Calculated properties

formula & space group & system & theory & remark & ε$_{s}$ \\
\hline
B$_{2}$NP & P3m1 & - & N12 & doubtful & 10.1 \\
gallium arsenate (GaAsO$_{4}$) & C222$_{1}$ & - & DFT (r2SCAN) & - & 5.3 \\
LaYO2F2 & P4mm & - & DFT (PBEsol) & - & 16.0 \\
indium disilicate (In$_{2}$Si$_{2}$O$_{7}$) & C2/m & -0.8% uniaxial deformation along [010] & DFT (r2SCAN) & - & 8.7 \\
Rb$_{2}$ZnGeSe$_{4}$ & I$\bar{4}$2m & -1% (100) biaxial strain & DFT (PBEsol) & - & 8.9 \\
Be$_{2}$Sn$_{2}$P$_{3}$As & C2 & +2.4% biaxial (001) strain at constant perpendicular cell length & DFT (PBEsol) & doubtful & 14.1 \\
RhAl$_{3}$S$_{6}$ & R$\bar{3}$ & -0.8% uniaxial deformation along [0001] & DFT (r2SCAN) & - & 15.7 \\
SnHfSiGeO7 & P1 & -2.4% uniaxial strain along [001] & DFT (PBEsol) & - & 20.2 \\
CsCdTlCl$_{6}$ & P312 & +0.75% (0001) biaxial strain & DFT (PBEsol) & - & 7.3 \\
beta-SrHN & - & - & DFT (PBEsol) & - & 38.2 \\
Rb$_{2}$AuCuSe$_{2}$ & C2/m & ε = +2% along [100], all other strain components zero & DFT (r2SCAN) & - & 7.5 \\
RbAlC2O6 & R-3 & - & r²SCAN+D3(BJ) & - & 5.7 \\
Al$_{2}$TeSe$_{4}$ & I4/m & -2% uniaxial deformation along [110] & DFT (PBEsol) & - & 17.2 \\
Mg$_{2}$CdO$_{3}$ & Immm & - & DFT (PBEsol) & - & 18.8 \\
Na$_{5}$PS & P4/mmm & - & DFT (PBEsol) & doubtful & 16.1 \\
Ca$_{2}$ZrPbO$_{6}$ & R3 & - & DFT (PBEsol) & - & 18.9 \\
Ba2HFI2 & P-4m2 & [110] axis strained uniaxially by +0.8% & DFT (r2SCAN) & - & 9.4 \\
Li$_{4}$SrSb$_{2}$ & R$\bar{3}$m & - & DFT (PBEsol) & - & 17.0 \\
La4SeS3Cl4 & Pm & - & DFT (PBEsol) & - & 19.7 \\
HfSnGe$_{2}$O$_{8}$ & Cmmm & - & DFT (PBEsol) & - & 17.0 \\
CsCl-type KH & Pm-3m & - & DFT (LDA) & - & 9.4 \\
scandium aluminate (ScAlO$_{3}$) & R3c & - & DFT (PBEsol) & - & 15.5 \\
Cd4Al2PNO4 & Cm & - & DFT (r2SCAN) & doubtful & 11.6 \\
BaPtAs$_{2}$O$_{8}$ & C2/m & - & DFT (PBEsol) & - & 12.8 \\